| formula | space group | case | theory | result |
|---|---|---|---|---|
| LaCu₃O₂(CO₃) | P1̄ | - | r2SCAN+rVV10 | theoretical density 5.49 g cm⁻³; signed distance to the hull of all other phases (positive above) 47 meV atom⁻¹; cohesive energy Ec 5.54 eV/atom |
| schafarzikite-type CoAs₂O₄ | - | - | r2SCAN+U | magnetization M 0.00 μB per atom |
| Cr2ZrSe5 | Cmc21 | - | r2SCAN+rVV10 | theoretical density 5.52 g cm⁻³; cohesive energy Ec 4.46 eV/atom |
| SnGeO4 | Cmmm | - | r2SCAN+rVV10 | magnetization M 0.00 μB per atom |
| La10ThCoNiSb11 | P1 | - | r2SCAN | cohesive energy Ec 4.78 eV/atom; Fermi-level density of states 0.24 per eV per atom |
| TiRuS₃ | R3̄ | - | r2SCAN+rVV10 | formation enthalpy -1.14 eV/atom |
| CuZnGaS₃ | I2₁2₁2₁ | - | r2SCAN | formation enthalpy -0.80 eV/atom |
| CsCl-type RuSi | Pm3̄m | - | r2SCAN | shear modulus of elasticity 119 GPa; elastic modulus (E) 313 GPa |
| CuMgGe₃N₅ | C2 | - | r2SCAN | theoretical direct gap Eg^dir 0.49 eV |
| BiNbO₅ | P2 | - | r2SCAN+rVV10 | volume per atom 14.6 Å³/atom |
| RuGaSb₂ | Cmce | spin-restricted | r2SCAN+rVV10 | volume per atom 21.2 Å³/atom |
| In₂Sn₂O₅ | P2₁/c | - | r2SCAN+rVV10 | formation enthalpy -1.66 eV/atom |